At the PBEsol, with HSE06's band energies level, calcium selenate in I4$_1$/a shows a weighted electron mobility, the mobility times the density-of-states mass to the power 3/2 of 16 cm²/(V s) and an electron mobility along c, where the crystal is tetragonal, trigonal or hexagonal of 39 cm²/(V s). According to PBEsol, with HSE06's band energies, Ag$_2$GaAlS$_4$ in I$\bar{4}$ has a weighted electron mobility, the mobility times the density-of-states mass to the power 3/2 of 37 cm²/(V s) and an electron mobility along c, where the crystal is tetragonal, trigonal or hexagonal of 370 cm²/(V s). According to PBEsol, with HSE06's band energies, Zn2TeSe in P-4m2 has a weighted electron mobility, the mobility times the density-of-states mass to the power 3/2 of 48 cm²/(V s) and an electron mobility along c, where the crystal is tetragonal, trigonal or hexagonal of 960 cm²/(V s). According to PBEsol, with HSE06's band energies, CsBaBr$_3$ in R3c has a weighted electron mobility, the mobility times the density-of-states mass to the power 3/2 of 6 cm²/(V s), a weighted hole mobility, the mobility times the density-of-states mass to the power 3/2 of 4 cm²/(V s), a hole mobility in the basal plane, where the crystal is tetragonal, trigonal or hexagonal of 0.0 cm²/(V s), an electron mobility along c, where the crystal is tetragonal, trigonal or hexagonal of 21 cm²/(V s) and an ambipolar mobility of 0.6 cm²/(V s).